Simulation summary

When the H–O complex (Hᵢ–O_N) in wurtzite gallium mononitride (net spin 1 μB at charge +1 and 0 μB at charge 0, in a metastable form at charge +1) is calculated with HISS (remark: one charge is never the lowest (negative U); the pair isn't bound at some charges; such values missed their lab check), the vertical transition energy for radiative electron capture, initial charge state +1 is 1.14 eV, the vertical excitation energy from the defect level to the CBM, initial charge state 0 is 3.68 eV, the vertical emission energy for recombination of a valence band hole with the defect in charge state 0 is 0.38 eV and the vertical photoionization energy for hole emission from charge state +1 is 2.92 eV.
We ran hybrid DFT (HSE06) on Pt on Zr's site in monoclinic ZrO2 in P21/c (net spin 0 μB at charge -2 and 1 μB at charge -3) (remark: one charge is never the lowest (negative U); the host also self-traps holes; such energies were too low in their lab check) and found that its vertical emission energy for recombination of a valence band hole with the defect in charge state -3 is 3.43 eV.
We ran DD-r²SCAN on the Te–Bi complex (TeSi–BiSi) in diamond cubic elemental silicon in Fd3̄m, #227 (net spin 0 μB at charge +1 and 1 μB at charge 0) (remark: it has rearranged away from the named sites; such values missed their lab check) and found that its vertical transition energy for radiative electron capture, initial charge state +1 is 0.12 eV, its vertical excitation energy from the defect level to the CBM, initial charge state 0 is 0.20 eV, its vertical emission energy for recombination of a valence band hole with the defect in charge state 0 is 0.95 eV and its vertical photoionization energy for hole emission from charge state +1 is 1.03 eV.
When Ca on Hf's site next to interstitial H in monoclinic HfO2 in P21/c (net spin 1 μB at charge 0 and 0 μB at charge -1) is calculated with hybrid DFT (HSE06) (remark: one charge is never the lowest (negative U); such energies were too low in their lab check), the vertical transition energy for radiative electron capture, initial charge state 0 is 3.48 eV.
We ran DFT (r2SCAN) on Ti on Si's site next to interstitial H in 4H-SiC in P63mc (on the quasi-cubic site of Si, net spin 1 μB at charge 0 and 0 μB at charge -1, in a metastable form at charge 0) (remark: one charge is never the lowest (negative U); such energies were too low in their lab check) and found that its vertical transition energy for radiative electron capture, initial charge state 0 is 1.77 eV, its vertical excitation energy from the defect level to the CBM, initial charge state -1 is 2.45 eV, its vertical emission energy for recombination of a valence band hole with the defect in charge state -1 is 0.16 eV and its vertical photoionization energy for hole emission from charge state 0 is 0.84 eV.
We ran hybrid DFT (HSE06) on As on C's site next to interstitial H in C in Fd-3m (net spin 1 μB at charge +1 and 0 μB at charge 0, in a metastable form at charge 0) (remark: the pair isn't bound at some charges; such energies were too low in their lab check) and found that its vertical transition energy for radiative electron capture, initial charge state +1 is 2.30 eV, its vertical excitation energy from the defect level to the CBM, initial charge state 0 is 2.78 eV, its vertical emission energy for recombination of a valence band hole with the defect in charge state 0 is 2.52 eV and its vertical photoionization energy for hole emission from charge state +1 is 2.99 eV.
We ran DFT (r2SCAN) on an Al vacancy (VAl) in rhombohedral lanthanum aluminium oxide in R3̄c, #167 (net spin 1 μB at charge -2 and 0 μB at charge -3) (remark: one charge is never the lowest (negative U); such energies were too low in their lab check) and found that its vertical transition energy for radiative electron capture, initial charge state -2 is 3.61 eV and its vertical photoionization energy for hole emission from charge state -2 is 0.78 eV.
When Sc on Al's site next to interstitial H in wurtzite AlN in P63mc (net spin 0 μB at charge +1 and 1 μB at charge 0, in a metastable form at charge +1) is calculated with DFT (r2SCAN) (remark: one charge is never the lowest (negative U); such energies were too low in their lab check), the vertical transition energy for radiative electron capture, initial charge state +1 is 0.26 eV and the vertical photoionization energy for hole emission from charge state +1 is 4.65 eV.
When the H–Zn complex (Hᵢ–Zn_Al) in corundum (aluminum(III) oxide) (net spin 2 μB at charge +2 and 1 μB at charge +1) is calculated with HISS (remark: it has rearranged away from the named sites; such values missed their lab check), the vertical transition energy for radiative electron capture, initial charge state +2 is 6.86 eV and the vertical photoionization energy for hole emission from charge state +2 is 2.58 eV.
We ran DD-r²SCAN on Ru on Ti's site in rutile TiO2 in P42/mnm (net spin 2 μB at charge +2 and 3 μB at charge +1) (remark: depends on the cell's size; such values missed their lab check) and found that its vertical transition energy for radiative electron capture, initial charge state +2 is 2.10 eV.
When Y on Zr's site next to interstitial H in HfZrO4 in Pc (net spin 1 μB at charge -1 and 0 μB at charge -2, in a metastable form at charge -1) is calculated with HISS (remark: one charge is never the lowest (negative U); the host also self-traps holes; such values missed their lab check), the vertical emission energy for recombination of a valence band hole with the defect in charge state -2 is 0.98 eV and the vertical photoionization energy for hole emission from charge state -1 is 5.66 eV.
When S on the O site (SO) in cassiterite (tin(IV) oxide) (net spin 1 μB at charge +1 and 0 μB at charge 0) is calculated with DD-r²SCAN (remark: one charge is never the lowest (negative U); such values missed their lab check), the vertical transition energy for radiative electron capture, initial charge state +1 is 1.44 eV, the vertical excitation energy from the defect level to the CBM, initial charge state 0 is 3.23 eV, the vertical emission energy for recombination of a valence band hole with the defect in charge state 0 is 0.76 eV and the vertical photoionization energy for hole emission from charge state +1 is 2.54 eV.
When interstitial O in cubic Y2O3 in Ia-3 (net spin 1 μB at charge -1 and 0 μB at charge -2) is calculated with HISS (remark: one charge is never the lowest (negative U); such values missed their lab check), the vertical transition energy for radiative electron capture, initial charge state -1 is 2.45 eV and the vertical excitation energy from the defect level to the CBM, initial charge state -2 is 5.73 eV.
We ran HISS on Ir on Zn's site in wurtzite ZnO in P63mc (net spin 1 μB at charge +2 and 2 μB at charge +1) (remark: such values missed their lab check) and found that its vertical transition energy for radiative electron capture, initial charge state +2 is 0.44 eV, its vertical excitation energy from the defect level to the CBM, initial charge state +1 is 2.79 eV, its vertical emission energy for recombination of a valence band hole with the defect in charge state +1 is 0.67 eV and its vertical photoionization energy for hole emission from charge state +2 is 3.02 eV.
We ran DFT (r2SCAN) on Al on Si's site next to Si on N's site in β-Si3N4 in P63/m (on the N site with 3 Si neighbours at a mean 1.73 Å, net spin 0 μB at charge 0 and 1 μB at charge -1, in a metastable form at charge -1) (remark: one charge is never the lowest (negative U); the pair isn't bound at some charges; such energies were too low in their lab check) and found that its vertical transition energy for radiative electron capture, initial charge state 0 is 0.10 eV, its vertical excitation energy from the defect level to the CBM, initial charge state -1 is 2.61 eV, its vertical emission energy for recombination of a valence band hole with the defect in charge state -1 is 2.38 eV and its vertical photoionization energy for hole emission from charge state 0 is 4.89 eV.
When Rh on In's site in zinc-blende InP in F-43m (net spin 2 μB at charge 0 and 3 μB at charge -1) is calculated with hybrid DFT (HSE06) (remark: the spin is unsure; such energies were too low in their lab check), the vertical transition energy for radiative electron capture, initial charge state 0 is 0.36 eV, the vertical excitation energy from the defect level to the CBM, initial charge state -1 is 0.75 eV, the vertical emission energy for recombination of a valence band hole with the defect in charge state -1 is 0.60 eV and the vertical photoionization energy for hole emission from charge state 0 is 0.98 eV.
We ran DFT (r2SCAN) on an O vacancy (VO) in alpha-beryllium monoxide (net spin 1 μB at charge +1 and 0 μB at charge 0) (remark: such energies were too low in their lab check) and found that its vertical transition energy for radiative electron capture, initial charge state +1 is 3.43 eV, its vertical excitation energy from the defect level to the CBM, initial charge state 0 is 7.05 eV, its vertical emission energy for recombination of a valence band hole with the defect in charge state 0 is 1.51 eV and its vertical photoionization energy for hole emission from charge state +1 is 5.13 eV.
We ran hybrid DFT (HSE06) on the H–Zr complex (Hᵢ–Zr_Si) in quartz (silicon(IV) oxide) in P3₂21, #154 (net spin 0 μB at charge +1 and 1 μB at charge 0) (remark: one charge is never the lowest (negative U); such energies were too low in their lab check) and found that its vertical transition energy for radiative electron capture, initial charge state +1 is 0.81 eV, its vertical excitation energy from the defect level to the CBM, initial charge state 0 is 3.60 eV, its vertical emission energy for recombination of a valence band hole with the defect in charge state 0 is 4.22 eV and its vertical photoionization energy for hole emission from charge state +1 is 7.01 eV.
We ran DFT (r2SCAN) on the H–C complex (Hᵢ–C_O) in bixbyite diindium trioxide (net spin 1 μB at charge 0 and 0 μB at charge -1) (remark: one charge is never the lowest (negative U); the host also self-traps holes; such energies were too low in their lab check) and found that its vertical emission energy for recombination of a valence band hole with the defect in charge state -1 is 0.91 eV.
When Al on Zn's site next to a vacancy of In in InGaZnO4 in P2/m (with its cations ordered, on the In site with 6 O neighbours at a mean 2.19 Å, net spin 1 μB at charge +1 and 2 μB at charge 0, in a metastable form at charge +1) is calculated with DD-r²SCAN (remark: the same atoms are lower as another defect; may be a broken-symmetry spin state; one charge is never the lowest (negative U); the spin is unsure; such values missed their lab check), the vertical transition energy for radiative electron capture, initial charge state +1 is 1.43 eV and the vertical photoionization energy for hole emission from charge state +1 is 2.66 eV.
When Pb on Cd's site in zinc-blende CdTe in F-43m (net spin 1 μB at charge +1 and 0 μB at charge 0) is calculated with DD-r²SCAN (remark: such values missed their lab check), the vertical transition energy for radiative electron capture, initial charge state +1 is 1.01 eV, the vertical excitation energy from the defect level to the CBM, initial charge state 0 is 1.45 eV, the vertical emission energy for recombination of a valence band hole with the defect in charge state 0 is 0.35 eV and the vertical photoionization energy for hole emission from charge state +1 is 0.79 eV.
When Au on Mg's site in MgO in Fm-3m (net spin 1 μB at charge +2 and 2 μB at charge +1) is calculated with hybrid DFT (HSE06) (remark: the spin is unsure; such energies were too low in their lab check), the vertical transition energy for radiative electron capture, initial charge state +2 is 3.57 eV and the vertical photoionization energy for hole emission from charge state +2 is 2.97 eV.
When Hf on Ga's site next to a vacancy of Ga in beta-Ga2O3 in C2/m (on the Ga site with 4 O neighbours at a mean 1.84 Å and the Ga site with 4 O neighbours at a mean 1.84 Å, net spin 1 μB at charge -1 and 0 μB at charge -2, in a metastable form at charge -2) is calculated with DD-r²SCAN (remark: it has rearranged away from the named sites; one charge is never the lowest (negative U); such values missed their lab check), the vertical transition energy for radiative electron capture, initial charge state -1 is 1.09 eV and the vertical excitation energy from the defect level to the CBM, initial charge state -2 is 3.85 eV.
When Ag on the Ge site (AgGe) in rutile germanium(IV) oxide in P4₂/mnm, #136 (net spin 2 μB at charge -1 and 1 μB at charge -2) is calculated with HISS (remark: such values missed their lab check), the vertical transition energy for radiative electron capture, initial charge state -1 is 0.56 eV, the vertical excitation energy from the defect level to the CBM, initial charge state -2 is 2.60 eV, the vertical emission energy for recombination of a valence band hole with the defect in charge state -2 is 2.44 eV and the vertical photoionization energy for hole emission from charge state -1 is 4.48 eV.